First-principles data

- a Si dangling bond (backed by two Si and one O) near the interface of HfO2/SiO2 on Si(001), 0.6 Å into the Si from interface 1, the upper (001) face of Si against SiO2, total charge +1, reaction: Si-H → bare Si + H in a nearby bond: r²SCAN + harmonic transition-state theory (remark: one path at one site in one model; the products have a lower arrangement; only H's modes are counted; no tunnelling; the same calculation in HSE06 missed its lab check) k_H/k_D for the reverse reaction at 125 °C 1.9, k_H/k_D for the reverse reaction at 400 °C 1.6
- a Ge dangling bond (backed by three Si) near the interface of SiO2 on relaxed Si0.75Ge0.25(001), 0.5 Å into the Si0.75Ge0.25 from interface 2, total charge +1, reaction: Ge-H + H in a bond of the channel → bare Ge + H2: r²SCAN + harmonic transition-state theory (remark: one path at one site in one model; may include a change elsewhere in the stack; only H's modes are counted; no tunnelling; the same calculation in HSE06 missed its lab check) k_H/k_D for the reverse reaction at 125 °C 3.5, k_H/k_D for the reverse reaction at 400 °C 2.5
- regular Ge–Ge pair bond in the near-interface region of GeO₂ on Ge(001), 1.1 Å into the Ge from interface 1, total charge 0, reaction: Ge-Ge + HCl → Ge-Cl + H-Ge: r²SCAN + harmonic transition-state theory (remark: one path at one site in one model; may include a change elsewhere in the stack; an end point may not be fully relaxed; the path dips below its end; only H's modes are counted; no tunnelling; not checked against measurements) k_H/k_D for the reverse reaction at 125 °C 2.2, k_H/k_D for the reverse reaction at 400 °C 1.7
- V_O near the a-SiO₂/1L-MoS₂ interface, 8.0 Å into the amorphous SiO2 from interface 1, total charge +1, reaction: Si-H-Si → Si-Si + H on a nearby anion: r²SCAN+rVV10 + harmonic transition-state theory (remark: one path at one site in one model; may include a change elsewhere in the stack; the products have a lower arrangement; only H's modes are counted; no tunnelling; not checked against measurements) k_H/k_D for the reverse reaction at 125 °C 4.2, k_H/k_D for the reverse reaction at 400 °C 2.4
- Si dangling-bond defect of the Si_2O≡Si type near the interface of Al₂O₃ on Si(001), 0.6 Å into the Si from interface 1, the upper (001) face of Si against Al2O3, total charge 0, reaction: among the atoms of Si-H + HCl, a step that breaks Si-H and O-H and forms Si-Cl, Al-O and H-H: r²SCAN + harmonic transition-state theory (remark: one path at one site in one model; a more direct path may be much lower; the products have a lower arrangement; only H's modes are counted; no tunnelling; not checked against measurements) k_H/k_D for the reverse reaction at 125 °C 1.8, k_H/k_D for the reverse reaction at 400 °C 1.9